| Compound | Space group | System | Theory | Remark | Result | observed |
|---|---|---|---|---|---|---|
| Pd4Au5 | No. 139 | - | HSE06 | doubtful: it includes the strain energy of another functional's geometry | heat of formation -0.1 eV per atom | - |
| Ti3W5 | No. 12 | neutral titanium-on-tungsten antisite defect (TiW) (next to 4 Ti and 4 W), in the tungsten-rich limit, using a cell of 24 atoms | TM | doubtful: it includes the strain energy of another functional's geometry | E_form 0.3 eV | - |
| Zn3Mo2O9 | No. 11 | zinc-site rhodium (RhZn) (site 3 of 3), 1-in-6 replacement | PBE0 | - | calculated largest energy gap near the Fermi level 3.837 eV; calculated ε(lowest unoccupied) − ε(highest occupied) 3.837 eV; M_tot per cell 1 μ_B; maximum local spin moment 0.707 μ_B | - |
| LiO2 | No. 14 | oxygen-site fluorine (FO) (4-fold site), 1-in-32 replacement | HSE06 | doubtful | calculated ε(lowest unoccupied) − ε(highest occupied) 1.059 eV; M_tot per cell 1 μ_B | - |
| B11 TiAu | P4/nmm | Ge substituting for Au, 1 in 16 | r²SCAN | - | DOS near EF (about ±0.4 eV) 0.538 states/eV per atom | - |
| Sc10Ge3Te3 | No. 157 | germanium-site aluminum (AlGe), 1-in-9 replacement | r²SCAN+SOC | - | DOS near EF (about ±0.4 eV) 0.755 states/eV per atom | - |
| HfCoSi | No. 62 | cobalt-site palladium (PdCo), 1-in-8 replacement | vdW-DF-cx | - | DOS near EF (about ±0.4 eV) 0.682 states/eV per atom | - |
| LaP2 | No. 9 | lanthanum-site samarium (SmLa) (site 2 of 4), 1-in-8 replacement | DD-PBE0 | doubtful | calculated largest energy gap near the Fermi level 0.320 eV | - |
| scheelite-type LuVO4 | I41/a | (101) surface, 9.0 Å film | PET-MAD-S 1.6 (machine-learned potential) | - | surface energy γ 1.1 J m-2 | - |
| ordered MoSe1.6Te0.4 | - | neutral tellurium-on-selenium antisite defect (TeSe) (site 4 of 8) in a sheet, periodic cell with 30 atoms | r²SCAN | doubtful | conduction band minimum below the vacuum level 3.9 eV | - |
| MgPt5Al2(100) surface | No. 139 | slab thickness = 6.0 Å | MACE-MPA-0 (machine-learned potential) | - | surface energy γ 1.6 J m-2 | - |
| pyrochlore In2Si2O7 | - | silicon-site gold (AuSi), 1-in-8 replacement | PBEsol+SOC | - | M_tot per cell 0.990 μ_B; maximum local spin moment 0.353 μ_B; maximum magnitude of the site-projected orbital moment 0.132 μ_B | - |
| Ag2CdSnSSe3 | No. 8 | selenium-site tellurium (TeSe) (site 2 of 2), 1-in-12 replacement | r²SCAN | - | unit-cell edge length a 8.368 Å; b 8.509 Å; c 7.432 Å; avg. dopant–NN distance (4 neighbors) 2.776 Å; atomic volume change ΔΩ/Ω0 1.202 % | - |
| CeNi2Al3 | No. 191 | cerium-site potassium (KCe), 1-in-6 replacement | MS1 | doubtful: the result may have an error that comes from the set-up or the analysis | DOS near EF (about ±0.4 eV) 1.146 states/eV per atom | - |
| 2H-WS2 | No. 194 | tungsten-site aluminum (AlW), 12.5% Al doping | mTASK | - | calculated largest energy gap near the Fermi level 0.583 eV; calculated ε(lowest unoccupied) − ε(highest occupied) 0.000 eV | undoped WS2 (P63/mmc): band gap = 1.4 eV (bulk, indirect) |
| ordered WSe0.5Te1.5 | No. 8 | two-dimensional structure, layer count 4 | HSE06 | - | calculated minimum vertical band gap 0.794 eV | - |
| ordered PbIn0.5Ga1.5O4 | No. 166 | - | MACE-MPA-0+D3(BJ) (machine-learned potential) | - | mean atomic volume 13 A^3/atom | - |
| TiCo3(0001) surface | No. 166 | slab thickness = 12.3 Å | BEEF-vdW | doubtful | work function 4.8 eV | - |
| MgRuRhSi(110) surface | No. 216 | slab thickness = 12.6 Å | r²SCAN+SOC | doubtful | DOS near EF (about ±0.2 eV) 0.479 states/eV per atom | - |
| Ir2Co | C2/m | (100) surface, 4.7 Å film | MACE-MPA-0 (machine-learned potential) | - | surface energy γ 2.9 J m-2 | - |
| Hf2Ge | No. 140 | - | optPBE-vdW | doubtful: it includes the strain energy of another functional's geometry | heat of formation -0.6 eV per atom | - |
| Rb2CuAuCl6 | No. 139 | - | HSE06 | - | calculated largest energy gap near the Fermi level 2.252 eV | - |
| YNiAl5 | No. 123 | - | HSE06 | - | DOS near EF (about ±0.4 eV) 0.265 states/eV per atom; GH 72.27 GPa; E_Hill 173.4 GPa; elastic stiffness c11 216.4 GPa; elastic stiffness c12 30.38 GPa; elastic stiffness c13 37.32 GPa | - |
| TiVAl2 | No. 123 | neutral missing aluminum atom (Va_{Al}), 36-atom cell, μi = μi(pure element) | MACE-MPA-0 (machine-learned potential) | - | E_form 2.7 eV | - |